[r2SCAN meta-GGA] Ni5Zn2Si (space group I4/mmm), (001) surface, no spin: work function = 4.12 eV
[r2SCAN+rVV10] ordered CdTe0.75S0.25 (space group Pmm2, orthorhombic): E_f = -0.56 eV atom⁻¹
[r2SCAN meta-GGA] Ca7Pd8GaTe8O48 (space group P1, triclinic): shear modulus of elasticity = 50 GPa, tensile modulus = 130 GPa
[r2SCAN meta-GGA] Ti4MoC4 (space group I4/m, tetragonal): bulk modulus K = 230 GPa
[r2SCAN+rVV10] Pr2Au5Zn5 (space group Pmmm, orthorhombic): shear modulus of elasticity = 41 GPa, tensile modulus = 111 GPa
[HSE06 hybrid DFT] Ga2GeS (space group I-42d, tetragonal): theoretical smallest direct gap = 1.57 eV
[r2SCAN meta-GGA] FeSiB (space group Cmcm, orthorhombic): shear modulus of elasticity = 88 GPa, tensile modulus = 223 GPa
[r2SCAN+rVV10] Ag2HgGeSe4 (space group I-42m, tetragonal), (103) slab: surface energy σ = 0.42 J m-2